1. fragmentation of gaseous SiCl(OSiH₃) into SiCl and SiH₃O⁻ upon electron capture: B2GP-PLYP-D3(BJ)//ωB97X-D3(BJ) (remark: not checked against measurements) thermodynamic threshold energy at 0 K 2.32 eV
2. H/GaN(0001̄), neutral Si atom on Ga's site, 0.75 ML H coverage, 1.05 nm² surface cell: r²SCAN+rVV10 (remark: this method missed its lab check; the polar slab has an unscreened field) E_seg(6→4), negative = favourable -0.01 eV
3. TiF₄ + SiH₂Cl₂ → TiHF₃ + SiHCl₂F (gas-phase ligand exchange): transition-state theory with Eckart tunneling on ωB97M-V//ωB97X-D3(BJ) (remark: not checked against measurements) decadic logarithm of the fraction of reactive collisions in the infinite-pressure limit at 100 °C -18.4, decadic logarithm of the fraction of reactive collisions in the infinite-pressure limit at 200 °C -15.6, decadic logarithm of the fraction of reactive collisions in the infinite-pressure limit at 300 °C -13.8, decadic logarithm of the fraction of reactive collisions in the infinite-pressure limit at 400 °C -12.5
4. rutile MgF2 (P42/mnm), N on F's site: r²SCAN with HSE06 band edges (remark: the host's gap may be too narrow) (+/0) donor level above the valence band 2.42 eV, (+/0) donor level below the conduction band 7.05 eV, (0/−) acceptor level above the valence band 6.19 eV, (0/−) acceptor level below the conduction band 3.28 eV, (−/2−) double acceptor level above the valence band 8.41 eV, (−/2−) double acceptor level below the conduction band 1.06 eV
5. Ir(111) surface with a 1/4 ML (2×2) oxygen overlayer in fcc hollow sites, Si atom (in HISi; bonded to H and I, and to O and Ir of the surface) of reacted SiH2I2 (split into HISi (on Ir and O), OH (with O from the slab, with no bond to the surface) and I (on Ir)), at a coverage of 0.98/nm²: RPBE ΔSCF on r²SCAN+rVV10 geometries (remark: its lab check passed, but had no case like this; other products may be lower) E_B(Si 2p3/2) (E_F = 0, calibrated to one experimental line) 100.37 eV
6. fragmentation of gaseous VO(OH)₃ into VO(OH)₂ and OH⁻ upon electron capture: CCSD(T)//ωB97X-D3(BJ) (remark: not checked against measurements; some of this molecule's thresholds have a large triples correction) thermodynamic threshold energy at 0 K 2.47 eV
7. amorphous Si3N4 with 4.3 NH2 and 4.3 NH per nm², C atom (bonded to 3 H and N; one of 8 alike) of intact adsorbed Mo(NMe2)4, coverage 0.86 per nm²: HSE06 ΔSCF on r²SCAN+rVV10 geometries (remark: not checked against measurements; one small patch, and a learned potential made the glass; the surface is metastable, as it has a lower form; partly dissociated, with a bond stretched by over 18%; a bond of the surface opens) core-level C 1s binding-energy shift (relative to C bonded to 3 H and N in gaseous Mo(NMe2)4) -0.61 eV
8. reactant-side complex (gas-phase protolysis, NiCl₂ + HCOOH → Ni(HCOO)Cl + HCl), spin triplet: PBE0-D3(BJ)//ωB97X-D3(BJ) (remark: not checked against measurements) relative enthalpy at 298 K (vs. separated reactants) -101.4 kJ/mol